Computed values

Crystal, Symmetry, Method, Remark, Formation energy [eV/atom]
Cl8Mg3Zn, C2, DFT-r2SCAN, doubtful: it relaxed to a cell whose proportions differ from the given one's by over 8%, -1.9